Calculated properties

- Zr at the Σ13 symmetric tilt grain boundary of fcc Cu with boundary plane (320) and tilt axis [001], solute swapped for a Cu atom 1.3 Å from the plane of the boundary, one per 0.69 nm² of boundary area: r²SCAN (remark: this method missed its lab check) E_seg vs. substitutional solute in bulk Cu (E_seg < 0: segregation favored) -0.32 eV